| Formula | Space group | System | Theory | Remark | Result |
|---|---|---|---|---|---|
| monoclinic Pb2Ti4O9ClF | Cm | - | DFT-PBEsol | doubtful | effective mass of electrons 1.91 m_0 |
| (010)-oriented orthorhombic LaPdGa2Si surface | Imm2 | film thickness 12.6 Å | r2SCAN+SOC | - | E_surf 1.17 J/m2 |
| (100)-oriented tetragonal NbPd4 surface | I4/m | film thickness 6.2 Å | DFT (LDA) | - | work function Φ 4.87 eV |
| monoclinic Hf2PtGa2 | C2/m | Y at the Hf position (10-fold site), site fraction 1/12 | DFT (r2SCAN) | - | cell length a 10.11 Å; b-axis lattice constant 4.098 Å; c 9.692 Å; mean distance between the dopant and its 10 nearest neighbours 3.049 Å; ΔV_atom/V_atom 1.468 % |
| Ti3PN | Cmcm | (110) surface, 9.1 Å film | DFT (LDA) | - | work function Φ 3.70 eV |
| AuCu2Zn | - | (110) film, about 9 Å thick ({101} on the underlying tetragonal axes), with Cd for the outermost Au | DFT-PBEsol | - | density of states N(E) averaged over approximately EF ± 0.2 eV 0.318 states/eV per atom |
| monoclinic Mg2Pb5S7 | C2/m | - | DFT (r2SCAN) | - | cell length a 7.008 Å; b-axis lattice constant 4.047 Å; c 23.82 Å |
| NbMoSSe3 | Pmm2 | As substituting for S, 1 in 4 | HSE06+D3(BJ) | - | density of states N(E) averaged over approximately EF ± 0.4 eV 0.338 states/eV per atom |
| (001)-oriented orthorhombic BaAg2GeS4 surface | I222 | film thickness 4.0 Å | HSE12 | - | computed min. direct gap 3.516 eV |
| tetragonal Na2MoWIn4F12 | I4/mmm | - | hybrid DFT (HSE06) | doubtful: a missing or small moment may come from starting with too little spin, or none | magnetic moment 0.10 μB per atom |
| (001)-oriented monoclinic CsInBr2 surface | C2/c | film thickness 13.3 Å | DFT (r2SCAN) | - | IP 4.60 eV |
| orthorhombic HfAuZn4 | Cmmm | - | DFT-PBEsol | - | computed band gap 0.00 eV |
| CoPd | P3m1 | Ir substituting for Co (site 3 of 3), 16.7% Ir | DFT (LDA) | - | density of states N(E) averaged over approximately EF ± 0.4 eV 1.243 states/eV per atom; spin polarization near the Fermi level -44.38 %; total spin magnetic moment of the cell 10.95 μ_B; highest spin magnetic moment among all atomic sites 1.912 μ_B |
| (010)-oriented orthorhombic KCNS surface | - | film thickness 13.1 Å | HSE06@PBE | - | computed band gap 5.34 eV |
| monoclinic TaW4Mo | P2_1/m | Zr at the Ta position, site fraction 1/4 | DFT (r2SCAN) | - | energy of substitution 0.67 eV |
| monoclinic CuGaSn3O8 | Cm | neutral Sn monovacancy (site 1 of 2), 26-atom host supercell, chemical potentials taken from the elemental phases | hybrid DFT (HSE06) | doubtful: it includes the strain energy of another functional's geometry | E_form 6.57 eV |
| (100)-oriented orthorhombic Sr2CdAs2 surface | Cmc2_1 | film thickness 6.6 Å | DFT-PBEsol | - | IP 3.87 eV |
| (100)-oriented tetragonal La2Ni4P3 surface | I-4m2 | film thickness 7.9 Å | N12 | - | work function Φ 3.37 eV |
| monoclinic barium tungsten oxide | C2/c | Co at the W position, site fraction 1/4 | N12-SX | doubtful | computed maximum gap around the Fermi energy 2.276 eV |
| (110)-oriented tetragonal plumbic oxide surface | I4/m | film thickness 15.9 Å | rev-vdW-DF2 | doubtful: it includes the strain energy of another functional's geometry | E_surf 0.49 J/m2 |
| hexagonal HfNiP | P-6m2 | Cu at the Ni position, site fraction 1/12 | MACE-MPA-0 (machine-learned potential) | - | energy of substitution 1.12 eV |
| MoIrAl | - | film, in (001) orientation,, ~11 Å slab cut parallel to {10-10} of the hexagonal parent structure, with Cu occupying the outermost Al sites | DFT-PBEsol | - | mean NN distance 2.452 Å; out-of-plane distance between the outermost atoms 10.03 Å; separation between a replacement atom and the closest atom in the rest of the thin film 2.474 Å |
| monoclinic Zr6N5 | C2/m | F at the N position (site 1 of 3), site fraction 1/15 | HSE12s | - | density of states N(E) averaged over approximately EF ± 0.4 eV 0.317 states/eV per atom |
| tetragonal SrMg5 | P4/mmm | neutral Mg monovacancy (site 2 of 3), supercell size: 54 atoms, chemical potential limit: Mg-rich | MS-PBEl | doubtful | E_form 0.58 eV |
| monoclinic Pb4Sn3S5Se2 | Cm | neutral Pb-on-Sn antisite defect (site 1 of 3), 42-site supercell | HISS | doubtful: the cells may differ in a second way, such as a distortion that only some of them made, so their differences needn't come from the stated change | computed maximum gap around the Fermi energy 0.506 eV; computed energy gap between occupied and unoccupied states 0.506 eV |
| MgZn3SSe3 | P3m1 | (11-20) surface, 4.0 Å film | DFT-PBEsol | - | computed band gap 2.92 eV |
| monoclinic HfRuGe | Cc | Sn at the Ge position (next to 3 Hf and 6 Ru), site fraction 1/12 | DFT (r2SCAN) | - | energy of substitution 1.12 eV |
| IrB3 | P-6m2 | - | r2SCAN+D3(BJ)+SOC | - | density of states N(E) averaged over approximately EF ± 0.2 eV 0.383 states/eV per atom; mean Fermi velocity ⟨vF⟩ 5.785 10⁵ m/s |
| trigonal Sc2H2ClBr3 | P3m1 | - | HSE06+D3(BJ) | - | computed maximum gap around the Fermi energy 3.695 eV; computed energy gap between occupied and unoccupied states 3.695 eV |
| orthorhombic Cs2KLi3Se3O12 | Imm2 | - | PBEsol+D3(BJ) | doubtful: it includes the strain energy of another functional's geometry | heat of formation -1.49 eV atom⁻¹ |
| (001)-oriented orthorhombic Ag4Cu surface | Cmcm | film thickness 4.0 Å | PET-MAD-S 1.6 (machine-learned potential) | - | E_surf 1.10 J/m2 |
| (100)-oriented orthorhombic perovskite NaCoF3 surface | - | film thickness 11.2 Å | hybrid DFT (HSE06) | not the ground state | magnetic moment 0.60 μB per atom |